DFT results

compound  space group  system  theory  remark  calculated band gap [eV]
MgCd3ZnTe5  R3m  -  HSE  -  1.72
NaLuSe2(11-20) surface  R-3m  6.0 Å film  r²SCAN+SOC  -  1.86
Ir3Rh  P63/mmc  (0001) surface, 4.4 Å film  HSEsol  -  0.00
PbGe3Se3Te  Cm  -  B1WC  doubtful: the cells may differ in a second way, such as a distortion that only some of them made, so their differences needn't come from the stated change  0.82